Simulation summary

DFT-r2SCAN run on O8SbScSn2 (P2) finished: electron density-of-states effective mass = 0.33 m_0, electron effective mass in the lightest direction = 0.31 m_0, maximum directional electron effective mass = 0.37 m_0, CB to CB+1 separation ΔE at the CBM k-point = 2.81 eV, m*_DOS,h = 11.70 m_0, hole effective mass in the lightest direction = 3.62 m_0